Computed values

Formula, Space group, System, Method, Remark, Result
Pd₃CoPtNi₅, Pm, +1.5% biaxial strain in the (001) plane, SevenNet-l3i5 (machine-learned potential), -, strain energy per atom 2.862 meV/atom; mean biaxial stress (tension positive) 2.033 GPa
AgCuAl₂S₄, I4̄2m, +1% biaxial strain in the (001) plane, SCAN, -, hole effective mass mh* harmonically averaged over directions 0.738 m_e
SrPtO₃, Cmcm, -, HSE06, -, unit-cell edge length a 3.185 Å; b 10.35 Å; unit-cell edge length c 7.518 Å; density ρ 8.862 g/cm³; avg. NN distance rNN 2.115 Å
Ag₃CuBr₈, R3̄m, -, PBEsol, -, reflectance (589 nm) 30.80 %; n at 589 nm 1.150; extinction coefficient at 589 nm 1.423; n at 193 nm 2.299; extinction coefficient at 193 nm 1.012
YPd₂Mg₃, P6/mmm, -, r2SCAN+rVV10, -, D(E) averaged from about 0.2 eV below to about 0.2 eV above EF 0.545 states/eV per atom
ScSiO, R3̄m, -, LDA, -, mean atomic volume 14.0 Å^3/atom
InAlP2, P-4m2, -, PBEsol, -, mean atomic volume 22.7 Å^3/atom
SrPbMo2O8, I-4, -0.8% uniaxial strain along [001], r2SCAN, -, mean atomic volume 14.8 Å^3/atom
Pb₂CdS₃, Immm, -, r2SCAN, -, hole effective mass mh* harmonically averaged over directions 0.299 m_e
SiCl3, R-3, at 1 GPa, HSE06+D3, -, photon energy at which the absorption coefficient reaches 10 μm⁻¹ 6.491 eV; reflectance (589 nm) 6.872 %; n at 589 nm 1.710; extinction coefficient at 589 nm 0.000; n at 193 nm 2.292; extinction coefficient at 193 nm 0.058
Ta₂Ti₃C₂N₃, P3m1, -, MACE-MPA-0 (machine-learned potential), -, bulk modulus 272 GPa
Pd₂Cu₇Sn₃, Imm2, -, r2SCAN, -, D(E) averaged from about 0.4 eV below to about 0.4 eV above EF 0.304 states/eV per atom
Al₅Ga₃N₆Sb₂, Cm, -, HSE06, -, theoretical Eg 0.00 eV
TiZr₃SSe₇, P3m1, +3.6% biaxial strain in the (0001) plane, vdW-DF3-opt2, -, theoretical Eg 0.17 eV
Au₅In, P6̄2m, -, PBEsol, -, D(E) averaged from about 0.2 eV below to about 0.2 eV above EF 0.301 states/eV per atom
Ag₂AlH₅, P4/mmm, on the lattice of Na2AlH5, r2SCAN, -, avg. NN distance rNN 1.942 Å; mean distance d_avg of the 10 nearest atoms from the Ag site 2.564 Å
MgTiO₃ (magnesium titanate), P4mm, -, r2SCAN, doubtful, hole effective mass mh* harmonically averaged over directions 1.385 m_e
LaPo (lanthanum polonide), Fm3̄m, -, HSE06, -, theoretical Eg 0.00 eV
Ti₄InAs₃, P6₃/mmc, +2% biaxial strain in the (11-20) plane, r2SCAN, -, strain along the (112̄0) plane normal -1.703 %
RbK₄LiAs₂, R3̄m, -, MACE-MPA-0 (machine-learned potential), -, mean atomic volume 33.9 Å^3/atom
GeBr4, I-42m, at 1.5 GPa, HSE06+D3, -, ΔV/V0 -18.24 %
AuPF₆, F4̄3m, -, PBEsol, -, electron effective mass 0.56 m_e
LaInCu₂Te₄, P2/m, -, PET-OMat-S (machine-learned potential), -, mean atomic volume 30.0 Å^3/atom
NbCo₂NiSi₅, P3m1, +1.5% uniaxial strain along [1-100], r2SCAN, -, mean transverse strain ε_trans -0.427 %
Hf2Ga3, Cmcm, +1.5% uniaxial strain along [010], PBEsol, doubtful, strain energy per atom 2.043 meV/atom
Mg2HfTiN4, P-1, P-1 order, PBEsol, -, enthalpy of formation -1.54 eV atom⁻¹
BaP2O4H4, Ccce, -0.5% uniaxial strain along [001], rev-vdW-DF2, -, hole effective mass mh* harmonically averaged over directions 1.512 m_e; strain energy per atom 0.082 meV/atom; axial stress under uniaxial loading (tensile positive) -0.224 GPa
RbCuScF6, P312, -, r2SCAN, -, enthalpy of formation -3.14 eV atom⁻¹
Mo2Ir3Co3, Pm, +0.5% uniaxial strain along [100], r2SCAN, -, magnetic moment 0.43 μB/atom
Cu₂CaGeS₂Se₂, C2, -, PBEsol, -, theoretical Eg^dir 0.986 eV
Cu₂AlGaSe₄, I4̄, -, PET-OMAD-S (machine-learned potential), -, mean atomic volume 21.4 Å^3/atom
CSi₄, I4₁/amd, -, r2SCAN, -, density ρ 2.620 g/cm³; avg. NN distance rNN 2.123 Å; unit-cell edge length a 3.521 Å; unit-cell edge length c 25.42 Å; mean distance d_avg of the 4 nearest atoms from the C site 2.026 Å